* monoclinic hafnium oxide in P2₁/c, no. 14, Y–H defect pair (Y_Hf–Hᵢ), charge +1, spin 1/2, about C1 symmetry, nucleus: Hf with 7 O at 2.06 to 2.19 Å, 2.17 Å from the atom with the most spin: HSE Voronoi spin population of the atom -0.014 electrons, Np↑ − Np↓ in the atom's PAW sphere -0.001 electrons, d-orbital spin population in the atom's PAW sphere -0.014 electrons
* 4H-silicon carbide in P6₃mc, no. 186, Pt on the Si site, 4H polytype, charge -1, spin 3/2, on the hexagonal site of Si, about C3v symmetry, nucleus: Si with 4 C at 1.84 to 1.90 Å, 3.09 Å from the atom with the most spin, mean of 6 alike: HSE Voronoi spin population of the atom 0.031 electrons, d-orbital spin population in the atom's PAW sphere 0.011 electrons